First-principles data

HSE06+D3 gives C<sub>2</sub>HCl<sub>5</sub> (Pnma) (at a pressure of 2 GPa) a theoretical min. direct gap of 6.186 eV.

HSE06 predicts that NaMgYI6 (P312) (on the lattice of NaMgBiI6) has a theoretical min. direct gap of 3.908 eV.

HSE06 predicts that PbSn2Mg2Te5 (I4mm) has a theoretical min. direct gap of 0.877 eV.

HSE06 predicts that Ruddlesden-Popper Ba<sub>2</sub>ZrO<sub>4</sub> has a theoretical min. direct gap of 4.820 eV.